Within SevenNet-l3i5 (machine-learned potential), a neutral Sb-on-As antisite (site 3 of 5) in Ga6As5Sb [P1] (24-atom cell, from the pure elements) is found to have a defect formation energy of 0.54 eV.
A neutral titanium-on-manganese antisite (Ti_Mn) in MnNiTi2O6 [R3, rhombohedral] (40-atom supercell, referenced to the pure elements) was studied in GGA-PBE (remark: doubtful), where its defect formation energy equals -2.79 eV.
A neutral missing bismuth atom (v_Bi) in BiAsO4 [I41/a, tetragonal] (24-atom supercell, referenced to the pure elements) was studied in WC (remark: doubtful: it includes the strain energy of another functional's geometry), where its defect formation energy equals 8.15 eV.
Within DFT-LDA, GeSb2Se4 [R3m, rhombohedral] is found to have a calculated band gap of 0.22 eV.